## monoclinic CoLi2GeO4 (P2/m, No. 10)
rigid-ion Morse (force field) results
min. optical phonon freq. at Γ (imag. as negative): -103.8 cm⁻¹

## monoclinic KO3Cl (P21/m), +0.75% shear strain between [100] and [010]
DFT (PBEsol) results
min. optical phonon freq. at Γ (imag. as negative): 52.46 cm⁻¹
average ε∞: 2.313
isotropically averaged refractive index n(λ → ∞): 1.521
experiment: unstrained KO3Cl (monoclinic, P21/m): refractive index = 1.409 (at 589 nm, lower of two listed indices)